We ran transition-state theory with Eckart tunneling on ωB97M-V//ωB97X-D3(BJ) on the gas-phase ligand exchange MoCp2Cl2 + BH3 → MoHCp2Cl + BH2Cl (remark: not checked against measurements) and found that its log10 of the fraction of collisions leading to reaction at 100 °C (high-pressure limit) is -11.3, its log10 of the fraction of collisions leading to reaction at 200 °C (high-pressure limit) is -10.0, its log10 of the fraction of collisions leading to reaction at 300 °C (high-pressure limit) is -9.1 and its log10 of the fraction of collisions leading to reaction at 400 °C (high-pressure limit) is -8.4.
We ran transition-state theory with Eckart tunneling on ωB97M-V//ωB97X-D3(BJ) on the gas-phase reaction Hf(CH3O)(MeCp)2(CH3) + Si(NH2)4 → Hf(CH3O)(MeCp)(CH3)(NH2) + Si(NH2)3(cyclo[C(CH3)CHCHCHCH]) (second reactant: a molecular model of an amino group; surface modeled: silicon nitride) (remark: not checked against measurements; another of the model's groups binds in the highest saddle, which may lie too low) and found that its log10 of the fraction of collisions leading to reaction at 100 °C (high-pressure limit) is -24.8, its log10 of the fraction of collisions leading to reaction at 200 °C (high-pressure limit) is -21.2, its log10 of the fraction of collisions leading to reaction at 300 °C (high-pressure limit) is -18.9 and its log10 of the fraction of collisions leading to reaction at 400 °C (high-pressure limit) is -17.2.
We ran transition-state theory with Eckart tunneling on ωB97M-V//ωB97X-D3(BJ) on HfF₄ + SiCl₄ → HfClF₃ + SiCl₃F (gas-phase ligand exchange) (remark: not checked against measurements; part of the path wasn't followed, so the barrier may be higher) and found that its log10 of the fraction of collisions leading to reaction at 100 °C (high-pressure limit) is -10.9, its log10 of the fraction of collisions leading to reaction at 200 °C (high-pressure limit) is -9.7, its log10 of the fraction of collisions leading to reaction at 300 °C (high-pressure limit) is -8.9 and its log10 of the fraction of collisions leading to reaction at 400 °C (high-pressure limit) is -8.3.
We ran transition-state theory with Eckart tunneling on ωB97M-V//ωB97X-D3(BJ) on the protolytic ligand substitution of MoF₅(g) with (CH₃)₃CNH₂(g) that produces Mo((CH₃)₃CNH)F₄(g) and releases HF(g) (remark: this method missed its lab check on rates; overstated, as the saddle lies below the reactants) and found that its log10 of the fraction of collisions leading to reaction at 100 °C (high-pressure limit) is -4.6, its log10 of the fraction of collisions leading to reaction at 200 °C (high-pressure limit) is -5.0, its log10 of the fraction of collisions leading to reaction at 300 °C (high-pressure limit) is -5.2 and its log10 of the fraction of collisions leading to reaction at 400 °C (high-pressure limit) is -5.3.